First-principles data

Formula & Case & Theory & Remark & Conduction-band offset from the electrode Fermi level (P away from the interface) [eV] & n-type SBH (polarization into the interface) [eV] & Hole SBH at the interface on the tail side of the polarization vector [eV] & Hole barrier height for polarization directed toward the interface [eV] \\
\hline
orthorhombic (Pca2_1) Hf₀.₅Zr₀.₅O₂(001) ferroelectric capacitor with Mo(110) electrodes at zero bias & thickness: 8 cation planes, alloy: ordered, electrodes: bcc Mo strained to the film, model: abrupt, single-domain, P reference: cubic fluorite, top interface: 100% Al on the outermost cation sites and 1/2 O removed per site, P direction: top to bottom & PBEsol on r²SCAN+rVV10 geometries & the same calculation in HSE06 missed its lab check & 2.41 & 1.22 & 1.63 & 2.82 \\